HSE06 gives a neutral Ge interstitial in Ba3Ge2Si2 (space group Immm) (35-atom cell, from the pure elements) (remark: doubtful: it includes the strain energy of another functional's geometry) a formation enthalpy of 0.84 eV.
AM05 predicts that the neutral Vac_B defect (site 1 of 2) in Al3B2As5 (space group R3m) (70-atom cell, from the pure elements) (remark: doubtful: it includes the strain energy of another functional's geometry) has a formation enthalpy of 0.58 eV.
r²SCAN gives a neutral O interstitial in HfZr3NbN5 (space group R3m) (30-atom cell, from the pure elements) a formation enthalpy of -0.88 eV.
LDA predicts that the neutral Vac_Ta defect in TiTa2Ru6Al3 (space group P-3m1) (36-atom cell, from the pure elements) (remark: doubtful: it includes the strain energy of another functional's geometry) has a formation enthalpy of 5.71 eV.